First-principles data

* CuLuSrS₃ (Cmcm, #63), F replacing S (F(S)), 8f (0, 0.37, 0.56), growth conditions giving the lowest defect formation energy: r2SCAN with HSE06 band edges formation energy with Fermi level in mid gap 1.41 eV